BaCaGeS₄ [P2₁/m], (010)-oriented surface, terminated by a half layer of S over BaCaGeS₂ and 2 S, from the bulk band edges | r²SCAN+rVV10 | E_vac − E_CBM: 3.3 eV